HSE06 predicts that AuCuIn2Te4 [I-42m, No. 121] has a mean electron effective mass of 0.04 m_e. PBEsol gives ordered Ta0.5Nb0.5W0.5Mo0.5 [F-43m, No. 216] a volume of 16 Å³/atom. HSE06 gives Lu2Pd2Si [Immm, No. 71] a calculated band gap of 0.0 eV. LDA+SOC gives FeCo2PdN [P4/mmm] (+2.25% shear strain between [110] and [001]) a net magnetic moment of 1.2 μB/atom.